ordered AlAs0.5Sb0.5 (space group P3m1, trigonal), at 2 GPa by SCAN => volume 25.2 Å^3/atom
CaHfIr2Al (space group I-4m2) by HSE12s => DOS within ~0.2 eV of EF 0.383 states/eV per atom
ordered Cd0.5Zn0.5In2O4 (space group R3m, rhombohedral) by DFT-PBEsol => G_VRH 43.91 GPa, Hill Young's modulus EH 119.8 GPa, C11 229.9 GPa, C12 120.6 GPa, C13 104.1 GPa
Ga2AlInP4 (space group Amm2) by MACE-MPA-0 (machine-learned potential) => ΔHf -0.40 eV atom⁻¹
Al2 N1 P1 (space group Pmn21, orthorhombic), +3% biaxial strain in the (001) plane, other dimensions held by hybrid DFT (HSE06) => computed smallest direct gap 0.950 eV
Al2 Bi3 Ga1 H3 Rb3 (space group R3, rhombohedral), +2% uniaxial strain along [1-100] by DSH => computed smallest direct gap 0.935 eV
In2 Ni2 Sb1 (space group P-3m1, trigonal) by hybrid DFT (HSE06) => computed band-gap energy 0.00 eV
Ag3 La2 Pt4 Zn1 (space group C222, orthorhombic), -2% biaxial strain in the (100) plane by r2SCAN+SOC => DOS within ~0.2 eV of EF 0.378 states/eV per atom, energy relative to the unstrained structure 8.839 meV atom⁻¹, average in-plane normal stress (+ tensile, − compressive) -3.244 GPa
F1 Lu1 O3 Se1 (space group P21/m, monoclinic) by DFT-PBEsol (remark: without LO-TO splitting) => top zone-centre optical mode 840 cm-1
Cu1 In1 Sn1 (space group P42/mmc, tetragonal) by DFT (LDA) => DOS within ~0.2 eV of EF 0.331 states/eV per atom
ordered Hf0.5Ti0.5Ge2 (space group Amm2, orthorhombic), +1.2% biaxial strain in the (001) plane by DFT (r2SCAN) => distance from titanium to the furthest atom in its first coordination sphere 3.012 Å, lattice strain Δd/d0 of the (001) planes -0.986 %
Al2 In1 N3 (space group I-4m2, tetragonal), -3% uniaxial strain along [110] by HSE06+BSE => index of refraction at 589 nm (excitons included) 2.479